SrTi2GeO6 (space group P4/mmm) | MACE-MPA-0 (machine-learned potential) | lowest zone-center optical phonon frequency (negative if imaginary) -219.1 cm-1
Ti2Mo2C3Si (space group P63/mmc), (0001) biaxial strain, ε = -2.4% | DFT (PBE) | unit cell dimension a 3.001 Å | unit-cell parameter c 23.25 Å | crystallographic density Dx 6.442 g/cm3 | mean nearest-neighbour distance 2.181 Å | shortest bond length from Ti to its first coordination sphere 2.064 Å | maximum first-shell Ti–neighbour separation r_max 2.064 Å
Mg2ZnO3 (space group P-6m2) | BLYP+D3 (remark: doubtful: it includes the strain energy of another functional's geometry) | heat of formation -2.58 eV/atom
S (space group C2/m) | PBE+D3(BJ) | N(E) within ~0.2 eV of EF 0.191 states/eV per atom | mean magnitude of the group velocity on the Fermi surface 6.003 10⁵ m/s | energy relative to the P3221 phase 370.2 meV/atom
Ta3VO10 (space group Cm) | DFT (PBEsol) (remark: doubtful) | me* 0.72 m_e
PbSc2Te4, nanosheet | r2SCAN meta-GGA | E_vac − E_CBM 4.58 eV
CaO2 (calcium peroxide) (space group I4/mmm), at the lattice parameters of SrO2 | GLLB-SC (remark: doubtful) | orientationally averaged effective hole mass (harmonic average) 2.681 m_e
Sr2ZrSnO6 (space group Pmm2) | DFT (PBEsol) (remark: doubtful) | orientationally averaged effective hole mass (harmonic average) 1.354 m_e